Calculated properties

DFT-r2SCAN gives LiBiPd2O4 (space group P4/nmm) a mean phonon frequency (Li) of 437 cm-1, a mean phonon frequency (Bi) of 109 cm-1, a mean phonon frequency (Pd) of 196 cm-1 and a mean phonon frequency (O) of 459 cm-1.

r²SCAN+rVV10 gives Fe2 Rb1 Se3 (space group Cmcm) a mean phonon frequency (Rb) of 63 cm-1, a mean phonon frequency (Fe) of 208 cm-1 and a mean phonon frequency (Se) of 137 cm-1.

DFT-r2SCAN predicts that inverse spinel MgIn2O4 (space group P4122) has a mean phonon frequency (Mg) of 326 cm-1, a mean phonon frequency (In) of 174 cm-1 and a mean phonon frequency (O) of 436 cm-1.

DFT-r2SCAN predicts that η-Mo3Co3C has a mean phonon frequency (Mo) of 160 cm-1, a mean phonon frequency (Co) of 207 cm-1 and a mean phonon frequency (C) of 588 cm-1.